Simulation summary

Compound  System  Theory  Remark  Result
the reaction CH3C(O)CHC(O)O* → CH3C(CH)O* + CO2* on Cu(111)  -  r2SCAN+rVV10//rev-vdW-DF2  not checked against measurements  reaction energy (each species adsorbed separately) 0.41 eV
Ru(CO)$_3$ adsorbed on Ru(0001) with an O precoverage of 12.6 nm⁻²  lateral cell area: 1.59 nm²  optB88-vdW//rev-vdW-DF2  the same calculation in rev-vdW-DF2 missed its lab check on clean surfaces; the clean surface's cell may differ in width; it binds differently on the clean surface  change in adsorption energy from the clean surface (positive if weaker) 1.46 eV
P–P pair (neutral atoms, isolated)  head-on approach along the lowest potential curve found, at the stated c.m. energy  scalar-relativistic MP2  not checked against measurements  distance of closest approach (at 1000 eV) 0.4171 Å; distance of closest approach (at 3000 eV) 0.2512 Å
gaseous MoHF4⁻  triplet, anion of: tetrafluorohydridomolybdenum  PBE0-D3(BJ)//ωB97X-D3(BJ)  the singlet is spin-contaminated, so the true gap is probably about twice this  electronic energy of the singlet relative to the triplet 0.41 eV
zinc blende Ge$_{0.5}$Si$_{0.5}$  $\mathrm{I_{Ge}}$  r2SCAN  this charge state isn't settled  Bader charge of the I atom (defect charge +1) -0.28 e; Bader charge of the I atom (defect charge -1) -0.44 e
non-crystalline In–Ga–Zn oxide with [In]:[Ga]:[Zn] = 10:1:1  O atom (bonded to 4 In; 2.68 Å from the defect) at an O vacancy (charge +2; the missing O was bonded to 4 In; nearest metals In at 2.3 Å, In at 2.4 Å, In at 2.4 Å, In at 2.8 Å and In at 3.4 Å)  HSE06 on r2SCAN geometries  such values missed their lab check; a learned potential made the glass; the sign means little, as η is near 1  quadrupole coupling C_Q of ¹⁷O 2.21 MHz
gaseous Zn(OH)(dmap)  name: (1-dimethylamino-2-propoxo)(hydroxo)zinc  r2SCAN-D4//ωB97X-D3(BJ)  not checked against measurements; the ion is at best metastable  anion vertical detachment energy 1.15 eV
gaseous PMe  -  PBE0-D3(BJ)  -  dipole moment 1.44 D; HOMO energy -6.57 eV; theoretical HOMO-LUMO gap 4.29 eV; zero-point energy 93.9 kJ/mol; standard entropy at 298 K 244 J/(mol K); harmonic wavenumber of the strongest infrared band 1436 cm-1
Hf$_{0.5}$Zr$_{0.5}$O$_2$ in the polar orthorhombic Pca2_1 structure with La replacing 12.5% and Si replacing 6.25% of the cations, charge-balanced by vacancies on 3.12% of the O sites  unstressed, disorder represented by a single Hf$_{13}$Zr$_{13}$La$_4$Si$_2$O$_{62}$ quasirandom cell  HSE06  not checked against measurements; the polar phase is strongly distorted  lattice constant a 5.357 Å; lattice constant b 5.122 Å; lattice constant c 5.140 Å
SiOCH, modeled as methylated amorphous SiO$_2$ with 2.8 Si-CH$_3$ and 1.4 OH per nm²  reaction BuSH → SBu* + H* (by S-H scission, opening one of the surface's Si-O bonds; BuSH = butanethiol), A = 1.45 nm², P = 10 Pa  transition-state theory on optB88-vdW//r2SCAN+rVV10  r2SCAN+rVV10 missed its lab check on sticking probabilities; one patch of a glass that a learned potential made; the product can fall back, so it assumes a further step that takes 1 s; the slab may have a lower form  log10 of the net rate per site in s⁻¹, ignoring competing reactions (150 °C) -10.2; log10 of the net rate per site in s⁻¹, ignoring competing reactions (250 °C) -10.9; log10 of the net rate per site in s⁻¹, ignoring competing reactions (350 °C) -11.4; log10 of the net rate per site in s⁻¹, ignoring competing reactions (450 °C) -11.7
GaN  $\mathrm{Mn_{Ga}}$, charge 0, spin 2, about C3v symmetry, nucleus: Mn with 4 N at 1.91 to 2.01 Å, part of the defect and with the most spin  r2SCAN on HSE06 geometries  transition-metal guests' couplings missed their lab check; the orbital term is left out, and may be large  isotropic ⁵⁵Mn hyperfine coupling a -72.9 MHz; axial ⁵⁵Mn hyperfine coupling b (A∥ = a + 2b) -29.3 MHz
self-trapped-hole peroxide center with net charge +2 in amorphous In-Ga mixed oxide ([In]:[Ga] = 1:2)  on atoms within a few Å of an O site at the VBM, initial O–Ga bond lengths 1.84, 1.88 and 1.96 Å, E$_F$ at the CBM, relative to the pristine film  r2SCAN  a learned potential made the glass; not checked against measurements, and a related check on crystals missed; one site in one model  formation energy (charge +2) 3.61 eV
non-crystalline In$_2$O$_3$  In atom (bonded to 5 O at 2.09 to 2.16 Å), pristine, quenched model 1  r2SCAN  such values missed their lab check, which had only other elements; a learned potential made the glass  quadrupole coupling C_Q of ¹¹⁵In 195 MHz; field-gradient asymmetry η 0.40
4H-SiC  $\mathrm{As_{Si}}$-$\mathrm{Va_{C}}$, 4H polytype, charge +2, spin 1/2, on the hexagonal site of C and the hexagonal site of Si, about C3v symmetry, nucleus: C with 4 Si at 1.88 to 1.89 Å, 4.78 Å from the atom with the most spin, mean of 3 alike  DD-PBE0 on HSE06 geometries  -  isotropic ¹³C hyperfine coupling a 5.97 MHz; axial ¹³C hyperfine coupling b (A∥ = a + 2b) 1.16 MHz; net spin on the atom (in its Voronoi cell) 0.011 electrons
the reaction Rh(EtCp)(CO)2(g) → Rh(s) + 19/20 cyclo[C(CHCH3)CHCHCHCH](g) + 2 CO(g) + 7/20 CH4(g)  -  optB88-vdW//rev-vdW-DF2  this method missed its lab check, putting depositions too far uphill  electronic reaction energy 2.02 eV; reaction free energy with each gas at 1 bar (200 °C) 0.21 eV; reaction free energy with each gas at 1 bar (300 °C) -0.13 eV; reaction free energy with each gas at 1 bar (400 °C) -0.47 eV
organosilicate glass (SiCOH) with CH3/Si = 1 (Si$_{22}$C$_{22}$O$_{33}$H$_{66}$ model)  one CO2 molecule, lowest-energy site in one cell, centered 2.42 Å from the nearest atom of the pristine glass, shortest contact O–H 2.48 Å  rev-vdW-DF2 on r2SCAN+rVV10 geometries  not checked against measurements; the glass is a bond-switching model  solution energy (from the free gas, negative if bound) -0.32 eV
the gas-phase reaction Ge(OH)3 → Ge(OH)2 + OH  -  PBE0-D3(BJ)  -  Ge-O distance to the leaving ligand in the reactant 1.775 Å; total Wiberg-Mayer bond order to the leaving ligand 0.86; relaxed force constant of the bond that breaks 356 N/m; Bader charge on the leaving ligand in the reactant -0.60 e; electronic dissociation energy to unrelaxed fragments 243 kJ/mol
one added water molecule (whole or as two hydroxyls) in amorphous In-Ga oxide (In:Ga = 3:1)  at a site beside a void where it rests at charge 0 as two hydroxyls, with O bonded to Ga at 1.94 Å, In at 2.18 Å, and O bonded to In at 2.21 Å, In at 2.23 Å  HISS  a learned potential made the glass; not checked against measurements, and a related check on crystals missed; one site in one model  energy as two hydroxyls less that as the whole molecule -1.15 eV
anatase TiO$_2$  $\mathrm{Sb_{Ti}}$, lowest-energy configuration for each charge state  r2SCAN  not checked against measurements  relaxation volume (charge +1, Fermi level at the valence band top) 5.9 Å³; relaxation volume (charge +1, Fermi level at the conduction band bottom) 5.3 Å³; slope of the formation energy with tensile biaxial strain in the (001) plane (charge +1, Fermi level at the valence band top) -22 meV/%; slope of the formation energy with tensile strain under uniaxial stress along [100] (charge +1, Fermi level at the valence band top) -9 meV/%
the reaction IrCp(CO)2* → IrCp(CO)* + CO* on Si-terminated IrSi(011) (axes b < a < c)  -  RPBE//rev-vdW-DF2  this method puts whole depositions too far uphill  reaction energy (each species adsorbed separately) -0.27 eV
clean W(110)  reaction Mo(CO)6 → Mo(CO)5* + CO* at a full inhibitor layer of butylphosphonic acid (bound by BuPO3H2 → PC4H10O3* + ½ H2; 5.4 per nm²), less one molecule per cell,, slab cell with a surface area of 1.48 nm²  rev-vdW-DF2//r2SCAN+rVV10  not checked against measurements; other bonds change too; the inhibitors move aside, over an unknown barrier; the reference layer relaxed to a lower form  reaction energy (from the separated reactants to the adsorbed products) 0.00 eV
Sn_Ga with added H near the a-Al$_2$O$_3$/a-InGa$_3$Zn$_2$O$_8$ interface  a-InGa$_3$Zn$_2$O$_8$ side of interface 1, d = 0.7 Å  HSE06  one site in one model; this method missed its lab check  isotropic Sn-119 hyperfine coupling of the atom with the most spin (charge state +1) -12174.6 MHz
NO adlayer on Al-terminated Al$_3$Ti(110)  lateral cell area: 1.4 nm²  rev-vdW-DF2  not checked against measurements; the surface itself rearranges; at best metastable in rev-vdW-DF2  mean adsorption energy per adsorbate (negative if bound) (2.9 per nm²) -3.04 eV; mean adsorption energy per adsorbate (negative if bound) (5.7 per nm²) -2.75 eV
gaseous RuHF  name: fluorohydridoruthenium  B2GP-PLYP-D3(BJ)//ωB97X-D3(BJ)  not checked against measurements  anion vertical detachment energy 2.01 eV